Simulation summary

Task: estimate the SCAN+rVV10 result for double perovskite Ba2ScNbO6.
Answer: formation energy from the elements -3.56 eV atom⁻¹

Task: estimate the mBEEF result for Ti4GaSiC2 (No. 187) (remark: doubtful: it includes the strain energy of another functional's geometry).
Answer: formation energy from the elements -0.83 eV atom⁻¹

Q: What does DFT (PBEsol) give for BaSrNF (R3m)?
A: The bulk modulus B is 50 GPa.

Q: What does DFT-LDA give for Cu3AlS4 (I-42m) (+1.5% uniaxial strain along [001])?
A: The density of states within about 0.2 eV of the Fermi energy is 0.679 states/eV per atom.